LiPbVCl₆ in P312, no. 149 by r²SCAN+U -> V spin moment magnitude (with SOC) 1.76 Bohr magnetons
Sc2RhZn3 in R-3m by r2SCAN -> lightness in the CIE L*a*b* color space 78, redness (a*) 1, CIE 1976 b* coordinate 8, C* 8
Y₂Ni₂Ge₃ in Cmcm, no. 63 by r2SCAN -> lightness in the CIE L*a*b* color space 76, redness (a*) -1, CIE 1976 b* coordinate 4, C* 5
CuGaGe₁₃Si₁₇ in Pm, no. 6 by r2SCAN -> volume 21 A^3/atom
La₄Ir₃Ga₁₆ in P4/mmm, no. 123 by r2SCAN -> total DOS at the Fermi energy calculated with SOC 0.16 per eV per atom
Mg2NiTa2O8 in C2/c by r²SCAN+U -> valence-band effective DOS at 300 K 1.6e+20 cm^-3, energy separation to the next valence band of the same spin 0.07 eV, energy offset to the valence-band maximum of the other spin channel 0.38 eV
Zn₃Al₂Te₆ in R3, no. 146 by HSE06 -> calculated energy band gap 2.5 eV
CsRbYb₂P₂ in P4mm, no. 99 by r²SCAN+rVV10 -> Cs 5p orbital occupancy per atom 5.9, barycentre of the filled part of the Cs 5p band referenced to the valence band edge Ev -10.96 eV, Rb 4p orbital occupancy per atom 5.9, barycentre of the filled part of the Rb 4p band referenced to the valence band edge Ev -13.70 eV, Yb 5d orbital occupancy per atom 1.6, Yb 4f orbital occupancy per atom 13.8
La₅In₂Bi₂ in Cmce, no. 64 by r²SCAN+rVV10 -> La 5d orbital occupancy per atom 2.0, barycentre of the filled part of the La 5d band referenced to the Fermi energy -1.72 eV, La 4f orbital occupancy per atom 0.1, barycentre of the filled part of the La 4f band referenced to the Fermi energy -1.28 eV, In 5s orbital occupancy per atom 1.1, barycentre of the filled part of the In 5s band referenced to the Fermi energy -5.26 eV
strontium scandate in Cmcm, no. 63 by r2SCAN -> electron density-of-states effective mass 0.87 m_0, conduction band effective density of states Nc at 300 K 2e+19 cm^-3, energy of the next conduction band above the lowest one 0.23 eV, hole mass 3.5 m_0, mh* (DOS) 5.6 m_0, valence-band effective DOS at 300 K 3.3e+20 cm^-3
Hf₃GeO₈ in P-43m, no. 215 by r2SCAN -> elastic constant C11 413 GPa, elastic constant C12 166 GPa, elastic constant C44 85.6 GPa
ScMgRh₂ in Fm-3m, no. 225 by r2SCAN -> 3d-projected local density of states at the Fermi level per eV per scandium atom 0.32, 4d-projected local density of states at the Fermi level per eV per rhodium atom 0.38
Ca2InGa3Al4 in P-4m2 by r2SCAN -> DOS at EF 0.25 per eV per atom
CeBeGeH in P4/nmm, no. 129 by r2SCAN -> total magnetic moment per atom 0.2 μB/atom
C₁₁H₁₁NO₆ in P-1, no. 2 by r²SCAN+rVV10 shifted to the HSE06 gap -> long-wavelength limit of the optical refractive index n∞ 1.74, ion-clamped dielectric constant 3.02, 589 nm refractive index 1.78, birefringence Δn at long wavelengths 0.466, Δn at 589 nm 0.528, Abbe coefficient 22
RaCr₂(P₂O₇)₂ in P-1, no. 2 by r²SCAN+U -> CBM effective mass 3.40 m_0
Y₃Rh₂Cu in P4/mmm, no. 123 by r2SCAN -> elastic shear modulus 32.9 GPa, E-modulus 88.9 GPa, Poisson's coefficient ν 0.35, theoretical density 7.32 g cm⁻³, hydrostatic bulk modulus 98.3 GPa, elastic anisotropy index Aᵁ 0.21
TiFeP in P-62m by r2SCAN -> formation energy from the elements -1.0 eV per atom
ThZr₂F₁₂ in C2/m, no. 12 by r2SCAN -> elastic shear modulus 53.7 GPa, E-modulus 138 GPa, Poisson's coefficient ν 0.29, theoretical density 5.18 g cm⁻³, hydrostatic bulk modulus 107 GPa, elastic anisotropy index Aᵁ 0.34
YSc₄Se₅ in Immm, no. 71 by r2SCAN -> formation energy from the elements -1.8 eV per atom
Cs₂SiSe₃ in C2/m, no. 12 by r²SCAN+rVV10 -> Cs 5p orbital occupancy per atom 6.0, barycentre of the filled part of the Cs 5p band referenced to the valence band edge Ev -7.83 eV, Si 3p orbital occupancy per atom 2.3, Se 4p orbital occupancy per atom 4.8, barycentre of the filled part of the Se 4p band referenced to the valence band edge Ev -1.54 eV
C₂₄H₂₀Cd₂Cl₂N₁₂O₂ in P-1, no. 2 by r²SCAN+rVV10 -> mean Bader basin volume V_Bader of Cd 15.9 Å^3, mean Bader basin volume V_Bader of C 10.1 Å^3, mean Bader basin volume V_Bader of O 22.7 Å^3, mean Bader basin volume V_Bader of N 14.2 Å^3, mean Bader basin volume V_Bader of H 5.4 Å^3, mean Bader basin volume V_Bader of Cl 35.5 Å^3
Pd₁₄ZnBi in P4/mmm, no. 123 by r2SCAN -> 4d-projected local density of states at the Fermi level per eV per palladium atom 1.08, 3d-projected local density of states at the Fermi level per eV per zinc atom 0.005, 6s-projected local density of states at the Fermi level per eV per bismuth atom 0.10, 6p-projected local density of states at the Fermi level per eV per bismuth atom 0.30
La₃RhC₄ in C2/m, no. 12 by r2SCAN -> imaginary part of the dielectric constant due to interband transitions at 0.5 eV 47, imaginary part of the dielectric constant due to interband transitions at 0.75 eV 39, imaginary part of the dielectric constant due to interband transitions at 1 eV 43, imaginary part of the dielectric constant due to interband transitions at 1.25 eV 33, imaginary part of the dielectric constant due to interband transitions at 1.5 eV 19, imaginary part of the dielectric constant due to interband transitions at 2 eV 8.7